DFT results

Ni1 Pt2 Ru3 in P3m1, No. 156 / HSE06 / ΔE_f: 0.12 eV atom⁻¹
Co5Cu2 in C2/m / SevenNet-0 (machine-learned potential) (remark: without LO-TO splitting) / ω_max(Γ): 241 1/cm